Si vacancy near the interface of SiO2 on the polar faces of 4H-SiC (model 4), 1.3 Å into the 4H-SiC from interface 2, the C face, (000-1), of 4H-SiC against SiO2, at a site bonded to 4 C by TASK (remark: one site in one model; shallow levels aren't counted; the defect moves or rebonds away from this site; includes a wider rearrangement of the stack) → trap charge state in equilibrium with EF at Ev of 4H-SiC 2 e, defect charge state with the Fermi level at the conduction band edge of 4H-SiC -1 e